First-principles data

With r²SCAN+rVV10//rev-vdW-DF2, we obtain for the reaction Ru(CH3)Cp(CO)2* → Ru(CH3)(CO)2* + (Cp)* on Ru(0001) (remark: this method puts whole depositions too far uphill) a reaction energy E_rxn, non-interacting separate adsorbates of -1.06 eV.

Calculations on a vacuum-separated Hf₀.₅Zr₀.₅O₂ (100) slab containing 6 cation planes and constructed from the non-centrosymmetric orthorhombic structure (space group Pca2_1) (polar axis c, Hf and Zr in alternate planes, 1×2 cell, bare, doped with 1 Ti for Hf per 51 Å² cell, dopants in the second cation layer at the face with the lower vacuum level before doping) with r²SCAN+rVV10 (remark: not checked against measurements) yield a solution energy relative to rutile TiO₂ and monoclinic HfO₂ of -0.003 eV per Ti and a Δ(ΔE_vac) on doping (higher minus lower vacuum-level face of the undoped film) of -0.04 eV.

With B2GP-PLYP-D3(BJ)//ωB97X-D3(BJ), we obtain for the electron-induced dipolar dissociation of gaseous RuBr(CO)₂ into Br⁻ and Ru(CO)₂⁺ (remark: not checked against measurements) a thermochemical reaction threshold ΔE(0 K) of 7.82 eV.

With DFT-r2SCAN, we obtain for OsAl(110) (CsCl prototype) with randomly placed, subsequently annealed O atoms at an areal density of 15.7 per nm² (mean of 2 samples, 102 Å² surface cell) (remark: the bare face reconstructs in this cell) an avg. Al-O bond length, deposit–substrate of 1.77 angstrom and an avg. Os-O bond length, deposit–substrate of 2.12 angstrom.

With rev-vdW-DF2, we obtain for CH2CHCCH2 adsorbed on Ir(111) (remark: this method missed its lab check) a ΔEf [CH₄(g)/H₂(g) reference] of 2.52 eV.

With r²SCAN+rVV10, we obtain for the reaction Sn (adatom) + Ga (top layer) → Sn (top layer) + Ga (adatom) (an adatom's exchange into the top layer) on clean (110)-oriented GaAs surface (1.35 nm² cell) (remark: not checked against measurements) an Ea of 1.23 eV and a backward reaction barrier of 1.19 eV.

With HISS + transition-state theory with r²SCAN prefactors, we obtain for H_i in a-Ga₂O₃ (180-atom sample no. 3) (remark: a learned potential made the glass; the activation energy is too high, to judge by measurements) a log D (base 10, D in cm²/s) for the +1 charge state at 100 °C of -19.9, a log D (base 10, D in cm²/s) for the +1 charge state at 200 °C of -15.9, a log D (base 10, D in cm²/s) for the +1 charge state at 300 °C of -13.4 and a log D (base 10, D in cm²/s) for the +1 charge state at 400 °C of -11.6.

With ωB97M-V//r²SCAN+rVV10, we obtain for the reaction O-H* + Hf(NMe2)4 → O-Hf(NMe2)3* + HNMe2 (Hf(NMe2)4 = tetrakis(dimethylamido)hafnium) at a full inhibitor layer of methoxytrimethylsilane (bound by SiMe3(OMe) + H* → SiC3H9* + CH4O; 2.5 per nm²) on amorphous HfO₂ with 6.7 OH/nm² (1.19 nm² cell) (remark: not checked against measurements; a surface atom is drawn up, over an unknown barrier; one patch of a glass that a learned potential made) a reaction energy from the separated reactants to the adsorbed products of -0.68 eV and a ΔE, separated reactants → separated products of -0.17 eV.

With ωB97X-D3(BJ), we obtain for gaseous FeCl2(CO)⁺ (sextet, cation of: carbonyldichloroiron) a vibrational zero-point energy of 0.270 eV, a lowest vibrational frequency in the harmonic approximation of 38 cm-1 and a highest ν_harm of 2372 cm-1.

With RPBE//rev-vdW-DF2, we obtain for the reaction Ni(tmeda)Cl2* + SiH3* → Ni(tmeda)Cl* + SiH3Cl* on Si-terminated NiSi2(111) (tmeda: tetramethylethylenediamine) (remark: the path may rise further; only an estimate, as no saddle converged; further bonds break past the saddle) an activation barrier from reactants adsorbed at infinite separation of 0.87 eV.

With r²SCAN+rVV10, we obtain for polar orthorhombic (Pca21) Hf0.5Zr0.5O2 with La on 3.12% of the cation sites and F on 1.56% of the anion sites (stress-free, one quasi-random Zr16Hf15LaO63F cell, single domain, axis 1 the long one and 3 along the polarization as counted from fluorite) (remark: not checked against measurements) a piezoelectric tensor element e33 of -1.60 C m⁻², a piezoelectric tensor element e31 of -1.68 C m⁻², a piezoelectric tensor element e32 of -1.64 C m⁻², a piezoelectric tensor element e15 of -0.26 C m⁻² and a piezoelectric tensor element e24 of 0.70 C m⁻².

With DFT-r2SCAN, we obtain for NiSi (Pnma) (MnP-type structure, axes b < a < c, in tension along [101], other stresses relaxed) a tensile modulus at low strain of 190 GPa.

Calculations on tricarbonyl(trimethylenemethane)ruthenium adsorbed on a full inhibitor layer of 2,2,6,6-tetramethyl-3,5-heptanedione (enol) (bound by Hthd + NH2* → C11H19O2* + NH3; 1.7 per nm²) on amorphous Si₃N₄, surface groups: 4.3 NH₂/nm² + 4.3 NH/nm² (1.16 nm² cell) with transition-state theory on optB88-vdW//r²SCAN+rVV10 (remark: not checked against measurements; one patch of a glass that a learned potential made; the slab has a lower form; with estimated vibrations) yield a lg(k_des/s⁻¹), molecular desorption, T = 150 °C of 10.7, a lg(k_des/s⁻¹), molecular desorption, T = 250 °C of 12.0 and a lg(k_des/s⁻¹), molecular desorption, T = 350 °C of 12.9.

With RPBE//rev-vdW-DF2, we obtain for the reaction Ti(N(CH3)2)(Cp)* → Ti(N(CH3)2)* + (Cp)* on Si/Ti-terminated C54-TiSi2(131) (axes a < b < c) (remark: a much lower path may exist; the saddle is mainly another motion than the bond's breaking) an activation energy from the adsorbed reactant of 1.97 eV.

With rev-vdW-DF2, we obtain for CH₂N(a) → CH₂(a) + N(a) on IrAl(110)-Al/Ir (remark: not checked against measurements) a reaction energy E_rxn, non-interacting separate adsorbates of 0.85 eV.

Calculations on an oxygen divacancy in alpha-Al₂O₃ (charge +1, spin 1/2, about Ci symmetry, nucleus: Al with 5 O at 1.80 to 1.97 Å, 2.92 Å from the atom with the most spin, mean of 2 alike) with r²SCAN on HSE06 geometries (remark: the isotropic part lacks core polarization) yield a ²⁷Al Fermi contact coupling A_iso of 27.9 MHz and a b(²⁷Al) = (A∥ − A_iso)/2 of 4.89 MHz.

Calculations on the gas-phase ion-pair formation e⁻ + BH2(OSiMe3) → BH2⁺ + OSiMe3⁻ + e⁻ with r²SCAN-D4//ωB97X-D3(BJ) (remark: not checked against measurements) yield a thermochemical reaction threshold ΔE(0 K) of 12.01 eV.

With a collision-limit estimate on ωB97M(2)//PBE0-D3(BJ), we obtain for the gas-phase reaction SbCl2 → SbCl + Cl (remark: not checked against measurements) an upper bound on log10(k∞/s⁻¹) at 200 °C of -19.1, an upper bound on log10(k∞/s⁻¹) at 300 °C of -13.1 and an upper bound on log10(k∞/s⁻¹) at 400 °C of -8.8.

Calculations on a hydroxyl's O at interstitial H (charge -1; with two electrons trapped on metals) in amorphous GaZnO_x (Ga/Zn = 2/1) with HSE06 ΔSCF on r²SCAN geometries (remark: a learned potential made the glass; without the cell's charged background, about 0.2 eV higher per unit of positive charge; most sites include a lasting rearrangement of the glass; most sites are probably less stable than at charge +1) yield a site-averaged O 1s CLS (6 sites, site BE minus mean O BE in the defect-free film) of 1.05 eV, an O 1s core-level binding energy shift relative to the O average in the defect-free film (minimum over 6 sites) of 0.51 eV and a maximum ΔEB(O 1s) over 6 sites, referenced to the mean for O in the defect-free film of 1.56 eV.

Calculations on an As dangling bond, one As, one Ga and one In backbond, near the Al₂O₃/In₀.₅Ga₀.₅As(001) interface with As-terminated In₀.₅Ga₀.₅As (0.9 Å into the In0.5Ga0.5As from interface 1, the upper As-terminated (001) face of In0.5Ga0.5As against Al2O3) with TASK (remark: one site in one model; shallow levels aren't counted; the carrier is trapped on other atoms nearby) yield an equilibrium charge state with EF = E_VBM of In₀.₅Ga₀.₅As of 0.00 e and a stable charge state for the Fermi level at the In₀.₅Ga₀.₅As conduction band minimum of -1 e.

With a collision-limit estimate on ωB97M(2)//PBE0-D3(BJ), we obtain for the gas-phase reaction In(iPr-amd) → In + iPr-amd (iPr-amd: N,N'-diisopropylacetamidinato) (remark: not checked against measurements; spin-orbit coupling is treated only roughly) an upper bound on log10(k∞/s⁻¹) at 200 °C of -19.3, an upper bound on log10(k∞/s⁻¹) at 300 °C of -13.0 and an upper bound on log10(k∞/s⁻¹) at 400 °C of -8.6.

Calculations on the reaction WCl₂Br(g) → WClBr(g) + Cl(g) with CCSD(T)//ωB97X-D3(BJ) (remark: not checked against measurements; a ground state's spin is unsure) yield a BDE(0 K) of 4.37 eV.

Calculations on a surface Rh atom (bonded to 9 Rh, and to C and Mo of the adsorbate; 0.2 Å above the adsorbate-free surface's top heavy atom; one of 4 alike) beside reacted Mo(CO)6 (split into C4MoO4 (on Rh) and 2 × CO (on Rh)) on bare Rh(111) surface (coverage 1.01 per nm²) with RPBE ΔSCF on r²SCAN+rVV10 geometries (remark: its lab check passed, but had no case like this; other products may be lower) yield a Rh 3d5/2 BE (vs. EF, one-point calibration to experiment) of 306.90 eV and a binding energy offset of the rhodium 3d5/2 photoemission peak from the substrate's own peak of -0.32 eV.

With r²SCAN+rVV10, we obtain for single V atom on freestanding monolayer 1H-WS₂ with one W and its six coordinating S atoms removed (where it lands) (remark: this method missed its lab check) a perpendicular distance from the mid-plane of the sheet of 0.00 angstrom.

With ωB97X-D3(BJ), we obtain for the gas-phase reaction CoCp(CO) + Si(OH)2(OSiH3)2 → CoH(OSi(OH)(OSiH3)2)Cp(CO) (second reactant: a molecular model of a geminal silanol; surface modeled: silica) a Hirshfeld charge at the Co center of the product of 0.13 e.

With HSE06-D3(BJ)//r²SCAN+rVV10, we obtain for the reaction Y* + 3 F* + 2 HCl(g) → Y vacancy + YFCl2(g) + 2 HF(g) at a top Y atom (originally bonded to 8 F) on YF₃ surface with (010) orientation (1.66 nm² cell) (remark: r2SCAN+rVV10 missed its lab check on which materials etch) an overall ΔE per removed atom of 5.90 eV.

With ωB97X-D3(BJ), we obtain for gaseous Sb(CF3)⁻ (doublet, anion of: (trifluoromethyl)antimony) a stockholder (Hirshfeld) charge on Sb of -0.58 e, a sum of Hirshfeld atomic charges over the CF3 group of -0.42 e, a net Hirshfeld spin population at the Sb site of 0.94 and a Hirshfeld ρ_spin(CF3) of 0.06.

With DFT-r2SCAN, we obtain for brittle cleavage parallel to the (101) crystallographic plane of tetragonal MgF₂ (No. 136) (rutile-type structure) (remark: this method missed its lab check; leaves out plastic flow and lattice trapping) a minimum Griffith mode-I fracture toughness over crack-front directions of 0.54 MPa m^0.5 and a Griffith K_Ic for the toughest crack-front direction of 0.55 MPa m^0.5.

With DFT-r2SCAN, we obtain for cubic RuAl (No. 221) (under a constant hydrostatic pressure of 4 GPa, in shear on (110) along [001], other stresses relaxed, stress and strain counted from the hydrostatic state) (remark: run without spin, though a magnetic state lies lower at the highest stress; past the first instability in r2SCAN) a strain perpendicular to the slip plane at a shear strain of 21% of 4.9 %, a strain perpendicular to the slip plane at a shear strain of 24.5% of 6.1 %, a strain perpendicular to the slip plane at a shear strain of 28% of 7.3 % and a strain perpendicular to the slip plane at a shear strain of 31.5% of 8.4 %.

With ωB97M-V//ωB97X-D3(BJ), we obtain for the gas-phase ion-pair formation e⁻ + Zn(nBu) → Zn⁺ + nBu⁻ + e⁻ (remark: not checked against measurements) a thermochemical reaction threshold ΔE(0 K) of 9.90 eV.

Calculations on CF₃CHFCHF₂ → CHF₂CHF + CF₃ (gas phase) (parent molecule: 1,1,1,2,3,3-hexafluoropropane) with ωB97M-V//ωB97X-D3(BJ) (remark: not checked against measurements) yield a BDE(0 K) of 4.07 eV.

With DFT-r2SCAN, we obtain for an In atom (bonded to 5 O; 3.36 Å from the defect) at an O vacancy holding two H (charge 0; as two H on metals; the missing O was bonded to 3 In and 1 Zn; nearest metals In at 1.9 Å, In at 2.5 Å, In at 2.5 Å, Zn at 2.6 Å and In at 3.6 Å) in a-In–Ga–Zn–O with cation ratio In:Ga:Zn = 5:1:3 (remark: not checked against measurements; a learned potential made the glass; with the core hole its sign may differ) an initial-state In 1s core-level shift (CLS) from the mean In binding energy in the defect-free film of -0.09 eV and an initial-state ΔBE(In 1s) vs. the same atom without the defect of 0.04 eV.